Computed values

Y3ScMg12 (No. 123) / r2SCAN / plasma frequency ωp 4.36 eV / Fermi-surface rms average of vF 4.63 ×10⁵ m/s / product of electrical resistivity ρ and carrier mean free path λ 13.5 ×10⁻¹⁶ Ω m² / minimum unscreened plasma frequency 4.35 eV / maximum Drude plasma frequency 4.39 eV / ρ0λ along the best axis 13.2 ×10⁻¹⁶ Ω m²
CaNi2RhGa4 (No. 166) / r2SCAN / plasma frequency ωp 4.40 eV / Fermi-surface rms average of vF 5.41 ×10⁵ m/s / product of electrical resistivity ρ and carrier mean free path λ 14.7 ×10⁻¹⁶ Ω m² / minimum unscreened plasma frequency 2.28 eV / maximum Drude plasma frequency 5.14 eV / ρ0λ along the best axis 11.2 ×10⁻¹⁶ Ω m²
Ca2YMg2 (No. 65) / r2SCAN / plasma frequency ωp 3.57 eV / Fermi-surface rms average of vF 4.44 ×10⁵ m/s / product of electrical resistivity ρ and carrier mean free path λ 18.1 ×10⁻¹⁶ Ω m² / minimum unscreened plasma frequency 3.43 eV / maximum Drude plasma frequency 3.76 eV / ρ0λ along the best axis 17.2 ×10⁻¹⁶ Ω m²
Nb2MoIr (No. 123) / r2SCAN / plasma frequency ωp 5.08 eV / Fermi-surface rms average of vF 4.70 ×10⁵ m/s / product of electrical resistivity ρ and carrier mean free path λ 9.68 ×10⁻¹⁶ Ω m² / minimum unscreened plasma frequency 5.02 eV / maximum Drude plasma frequency 5.12 eV / ρ0λ along the best axis 9.52 ×10⁻¹⁶ Ω m²
LuSi (Cmcm) / r2SCAN / plasma frequency ωp 4.27 eV / Fermi-surface rms average of vF 5.76 ×10⁵ m/s / product of electrical resistivity ρ and carrier mean free path λ 16.0 ×10⁻¹⁶ Ω m² / minimum unscreened plasma frequency 2.49 eV / maximum Drude plasma frequency 6.22 eV / ρ0λ along the best axis 7.47 ×10⁻¹⁶ Ω m²
SrPtZn (P4/nmm) / r2SCAN / plasma frequency ωp 3.38 eV / Fermi-surface rms average of vF 6.70 ×10⁵ m/s / product of electrical resistivity ρ and carrier mean free path λ 30.4 ×10⁻¹⁶ Ω m² / minimum unscreened plasma frequency 1.92 eV / maximum Drude plasma frequency 3.91 eV / ρ0λ along the best axis 23.6 ×10⁻¹⁶ Ω m²
Ni3Mn3S8 (No. 166) / r2SCAN / plasma frequency ωp 2.48 eV / Fermi-surface rms average of vF 3.04 ×10⁵ m/s / product of electrical resistivity ρ and carrier mean free path λ 27.1 ×10⁻¹⁶ Ω m² / minimum unscreened plasma frequency 2.42 eV / maximum Drude plasma frequency 2.50 eV / ρ0λ along the best axis 26.7 ×10⁻¹⁶ Ω m²
CaCoCuGe2 (No. 119) / r2SCAN / plasma frequency ωp 3.01 eV / Fermi-surface rms average of vF 3.52 ×10⁵ m/s / product of electrical resistivity ρ and carrier mean free path λ 20.7 ×10⁻¹⁶ Ω m² / minimum unscreened plasma frequency 2.84 eV / maximum Drude plasma frequency 3.33 eV / ρ0λ along the best axis 18.3 ×10⁻¹⁶ Ω m²
Rh4PdB2 (No. 46) / r2SCAN / plasma frequency ωp 3.18 eV / Fermi-surface rms average of vF 2.24 ×10⁵ m/s / product of electrical resistivity ρ and carrier mean free path λ 12.5 ×10⁻¹⁶ Ω m² / minimum unscreened plasma frequency 2.67 eV / maximum Drude plasma frequency 3.88 eV / ρ0λ along the best axis 9.42 ×10⁻¹⁶ Ω m²
Ca3AuO (Pm-3m) / r2SCAN / plasma frequency ωp 3.80 eV / Fermi-surface rms average of vF 5.73 ×10⁵ m/s / product of electrical resistivity ρ and carrier mean free path λ 21.3 ×10⁻¹⁶ Ω m²
TaCoIrCu (No. 216) / r2SCAN / plasma frequency ωp 3.48 eV / Fermi-surface rms average of vF 4.00 ×10⁵ m/s / product of electrical resistivity ρ and carrier mean free path λ 17.4 ×10⁻¹⁶ Ω m²
Sc3Ru3GeSi2 (No. 189) / r2SCAN / plasma frequency ωp 2.68 eV / Fermi-surface rms average of vF 3.65 ×10⁵ m/s / product of electrical resistivity ρ and carrier mean free path λ 28.2 ×10⁻¹⁶ Ω m² / minimum unscreened plasma frequency 0.87 eV / maximum Drude plasma frequency 4.47 eV / ρ0λ along the best axis 10.1 ×10⁻¹⁶ Ω m²
Ba3SrZn2 (P4mm) / r2SCAN+rVV10 / plasma frequency ωp 3.04 eV / Fermi-surface rms average of vF 4.09 ×10⁵ m/s / product of electrical resistivity ρ and carrier mean free path λ 23.1 ×10⁻¹⁶ Ω m² / minimum unscreened plasma frequency 2.09 eV / maximum Drude plasma frequency 3.41 eV / ρ0λ along the best axis 18.5 ×10⁻¹⁶ Ω m²
ScAg2 (No. 139) / r2SCAN / plasma frequency ωp 4.43 eV / Fermi-surface rms average of vF 6.20 ×10⁵ m/s / product of electrical resistivity ρ and carrier mean free path λ 16.5 ×10⁻¹⁶ Ω m² / minimum unscreened plasma frequency 4.17 eV / maximum Drude plasma frequency 4.55 eV / ρ0λ along the best axis 16.0 ×10⁻¹⁶ Ω m²
CeMgRuRh (No. 47) / r2SCAN / plasma frequency ωp 4.80 eV / Fermi-surface rms average of vF 5.75 ×10⁵ m/s / product of electrical resistivity ρ and carrier mean free path λ 12.9 ×10⁻¹⁶ Ω m² / minimum unscreened plasma frequency 4.36 eV / maximum Drude plasma frequency 5.01 eV / ρ0λ along the best axis 12.0 ×10⁻¹⁶ Ω m²
Zn3InSb3 (No. 148) / r2SCAN+rVV10 / plasma frequency ωp 3.52 eV / Fermi-surface rms average of vF 6.30 ×10⁵ m/s / product of electrical resistivity ρ and carrier mean free path λ 26.3 ×10⁻¹⁶ Ω m² / minimum unscreened plasma frequency 2.83 eV / maximum Drude plasma frequency 3.83 eV / ρ0λ along the best axis 22.8 ×10⁻¹⁶ Ω m²
RaMgSi (No. 129) / r2SCAN / plasma frequency ωp 1.14 eV / Fermi-surface rms average of vF 4.05 ×10⁵ m/s / product of electrical resistivity ρ and carrier mean free path λ 167 ×10⁻¹⁶ Ω m² / minimum unscreened plasma frequency 0.73 eV / maximum Drude plasma frequency 1.29 eV / ρ0λ along the best axis 139 ×10⁻¹⁶ Ω m²
Mg17Ga12 (I-43m) / r2SCAN / plasma frequency ωp 3.99 eV / Fermi-surface rms average of vF 5.88 ×10⁵ m/s / product of electrical resistivity ρ and carrier mean free path λ 20.1 ×10⁻¹⁶ Ω m²
Sc3In (No. 59) / r2SCAN / plasma frequency ωp 2.12 eV / Fermi-surface rms average of vF 2.50 ×10⁵ m/s / product of electrical resistivity ρ and carrier mean free path λ 29.6 ×10⁻¹⁶ Ω m² / minimum unscreened plasma frequency 1.87 eV / maximum Drude plasma frequency 2.43 eV / ρ0λ along the best axis 22.7 ×10⁻¹⁶ Ω m²
vanadium (No. 70) / r2SCAN / plasma frequency ωp 6.72 eV / Fermi-surface rms average of vF 4.40 ×10⁵ m/s / product of electrical resistivity ρ and carrier mean free path λ 5.00 ×10⁻¹⁶ Ω m² / minimum unscreened plasma frequency 5.59 eV / maximum Drude plasma frequency 8.17 eV / ρ0λ along the best axis 3.68 ×10⁻¹⁶ Ω m²; vs measured: V (Im-3m): plasma energy = 5.2 eV
Ca2Ni4ZnSb3 (No. 115) / r2SCAN / plasma frequency ωp 4.06 eV / Fermi-surface rms average of vF 4.77 ×10⁵ m/s / product of electrical resistivity ρ and carrier mean free path λ 14.9 ×10⁻¹⁶ Ω m² / minimum unscreened plasma frequency 3.26 eV / maximum Drude plasma frequency 4.41 eV / ρ0λ along the best axis 12.6 ×10⁻¹⁶ Ω m²
Hf2RuRh (No. 225) / r2SCAN / plasma frequency ωp 5.34 eV / Fermi-surface rms average of vF 4.95 ×10⁵ m/s / product of electrical resistivity ρ and carrier mean free path λ 9.06 ×10⁻¹⁶ Ω m²
Ti2Mn2CoIrGe2 (No. 115) / r2SCAN / plasma frequency ωp 0.25 eV / Fermi-surface rms average of vF 1.53 ×10⁵ m/s / minimum unscreened plasma frequency 0.23 eV / maximum Drude plasma frequency 0.29 eV
Y3Rh2Sn7 (No. 65) / r2SCAN / plasma frequency ωp 3.85 eV / Fermi-surface rms average of vF 5.30 ×10⁵ m/s / product of electrical resistivity ρ and carrier mean free path λ 19.1 ×10⁻¹⁶ Ω m² / minimum unscreened plasma frequency 2.45 eV / maximum Drude plasma frequency 4.41 eV / ρ0λ along the best axis 15.1 ×10⁻¹⁶ Ω m²
V4C3S (No. 194) / r2SCAN / plasma frequency ωp 2.76 eV / Fermi-surface rms average of vF 2.78 ×10⁵ m/s / product of electrical resistivity ρ and carrier mean free path λ 18.9 ×10⁻¹⁶ Ω m² / minimum unscreened plasma frequency 2.55 eV / maximum Drude plasma frequency 2.86 eV / ρ0λ along the best axis 17.3 ×10⁻¹⁶ Ω m²
Sc3PdGa2AlGe2 (No. 38) / r2SCAN / plasma frequency ωp 3.04 eV / Fermi-surface rms average of vF 4.11 ×10⁵ m/s / product of electrical resistivity ρ and carrier mean free path λ 22.8 ×10⁻¹⁶ Ω m² / minimum unscreened plasma frequency 2.61 eV / maximum Drude plasma frequency 3.57 eV / ρ0λ along the best axis 16.9 ×10⁻¹⁶ Ω m²
ErNi2B2C (No. 139) / r2SCAN / plasma frequency ωp 4.78 eV / Fermi-surface rms average of vF 3.99 ×10⁵ m/s / product of electrical resistivity ρ and carrier mean free path λ 9.82 ×10⁻¹⁶ Ω m² / minimum unscreened plasma frequency 4.49 eV / maximum Drude plasma frequency 4.92 eV / ρ0λ along the best axis 9.42 ×10⁻¹⁶ Ω m²
BaMgAl2Si (No. 44) / r2SCAN / plasma frequency ωp 2.48 eV / Fermi-surface rms average of vF 4.88 ×10⁵ m/s / product of electrical resistivity ρ and carrier mean free path λ 42.6 ×10⁻¹⁶ Ω m² / minimum unscreened plasma frequency 1.89 eV / maximum Drude plasma frequency 3.13 eV / ρ0λ along the best axis 29.1 ×10⁻¹⁶ Ω m²
Sc3Ag4Zn4 (No. 71) / r2SCAN / plasma frequency ωp 3.99 eV / Fermi-surface rms average of vF 4.36 ×10⁵ m/s / product of electrical resistivity ρ and carrier mean free path λ 14.8 ×10⁻¹⁶ Ω m² / minimum unscreened plasma frequency 2.61 eV / maximum Drude plasma frequency 4.94 eV / ρ0λ along the best axis 10.8 ×10⁻¹⁶ Ω m²
Sr2RhCu3Sn4 (No. 115) / r2SCAN / plasma frequency ωp 4.80 eV / Fermi-surface rms average of vF 6.51 ×10⁵ m/s / product of electrical resistivity ρ and carrier mean free path λ 14.7 ×10⁻¹⁶ Ω m² / minimum unscreened plasma frequency 2.17 eV / maximum Drude plasma frequency 5.67 eV / ρ0λ along the best axis 10.6 ×10⁻¹⁶ Ω m²
Sc3MnGa5 (No. 38) / r2SCAN / plasma frequency ωp 1.66 eV / Fermi-surface rms average of vF 1.78 ×10⁵ m/s / product of electrical resistivity ρ and carrier mean free path λ 35.7 ×10⁻¹⁶ Ω m² / minimum unscreened plasma frequency 1.43 eV / maximum Drude plasma frequency 1.84 eV / ρ0λ along the best axis 31.0 ×10⁻¹⁶ Ω m²
Ag9Au2Sn (No. 123) / r2SCAN / plasma frequency ωp 6.92 eV / Fermi-surface rms average of vF 10.8 ×10⁵ m/s / product of electrical resistivity ρ and carrier mean free path λ 11.7 ×10⁻¹⁶ Ω m² / minimum unscreened plasma frequency 6.65 eV / maximum Drude plasma frequency 7.05 eV / ρ0λ along the best axis 11.0 ×10⁻¹⁶ Ω m²